First-principles data

NaSn2Se3 (Immm), (010) surface by r2SCAN+rVV10 → electron work function 4.38 eV
CaPtCu (Imma, No. 74), (013) surface plane by PBEsol → electron work function 3.46 eV
Sr2Cu3Sn5 (Ibam), (021) surface by r²SCAN → electron work function 3.82 eV
Pt2Bi5 (C2/c, No. 15), (111) surface plane by r2SCAN+rVV10 → electron work function 4.16 eV